Compound & Symmetry & System & Method & r_min(Ir–Te), charge state q = 0 [Å] & Ir dopant offset from the lattice site at q = 0 [Å] \\
\hline
alpha-As2Te3 & C2/m & Ir on As's site, on the 4i site with 6 Te neighbours at a mean 2.87 Å & HSE06 hybrid DFT & 2.61 & 0.14 \\